DFT results

According to rev-vdW-DF2, Mo((CH3)3CN)2(N(CH3)2)2 adsorbed on Mo(110) precovered with 14.3 Zn per nm² (A = 1.75 nm²) (remark: this method missed its lab check on clean surfaces; it binds differently on the clean surface) has a ΔE_ads relative to the clean surface (positive = weaker adsorption) of 3.50 eV. At the rev-vdW-DF2 level, atomic H adsorbed on Ir(111) precovered with 1.9 (MeCp) per nm² (A = 1.61 nm²) (remark: this method missed its lab check on clean surfaces; the clean surface's cell may differ in width) shows a ΔE_ads relative to the clean surface (positive = weaker adsorption) of 0.06 eV. According to optB88-vdW//rev-vdW-DF2, Mo(N(CH3)2)4 adsorbed on Si-terminated tetragonal MoSi2(112) precovered with 3.6 N(CH3)2 per nm² (A = 1.65 nm²) (remark: the same calculation in rev-vdW-DF2 missed its lab check on clean surfaces; an adsorbed state may be short-lived; it binds differently on the clean surface) has a ΔE_ads relative to the clean surface (positive = weaker adsorption) of 0.87 eV. According to rev-vdW-DF2, CH₂OH adsorbed on Ru(0001) in the presence of 1.3 preadsorbed ethylbenzene molecules per nm² (1.59 nm² cell, PhEt: ethylbenzene) (remark: this method missed its lab check on clean surfaces; the clean surface's cell may differ in width) has a ΔE_ads relative to the clean surface (positive = weaker adsorption) of 0.07 eV. According to optB88-vdW//rev-vdW-DF2, I-precovered Rh(111) (6.0 I per nm²) with adsorbed HI (A = 1.01 nm²) (remark: the same calculation in rev-vdW-DF2 missed its lab check on clean surfaces; an adsorbed state may be short-lived) has a ΔE_ads relative to the clean surface (positive = weaker adsorption) of 0.19 eV. At the RPBE//rev-vdW-DF2 level, Ni(CO)₄ on Al/Ni-terminated NiAl(110) with 6.4 preadsorbed CO per nm² (A = 0.94 nm²) (remark: the same calculation in rev-vdW-DF2 missed its lab check on clean surfaces; it binds differently on the clean surface) shows a ΔE_ads relative to the clean surface (positive = weaker adsorption) of -0.33 eV. According to RPBE//rev-vdW-DF2, SiH3N(CH3)2 adsorbed on Co/Si-terminated CoSi(100) precovered with 1.3 iPr-amd per nm² (1.56 nm² cell, iPr-amd: N,N'-diisopropylacetamidinate) (remark: the same calculation in rev-vdW-DF2 missed its lab check on clean surfaces; it may split as it lands; an adsorbed state may be short-lived; the clean surface's cell may differ in width) has a ΔE_ads relative to the clean surface (positive = weaker adsorption) of 1.48 eV. At the RPBE//rev-vdW-DF2 level, the N adatom on SiCl-precovered, Si-terminated CoSi₂(111) (5.4 SiCl per nm²) (A = 1.12 nm²) (remark: the same calculation in rev-vdW-DF2 missed its lab check on clean surfaces; the surface itself rearranges) shows a ΔE_ads relative to the clean surface (positive = weaker adsorption) of 0.25 eV.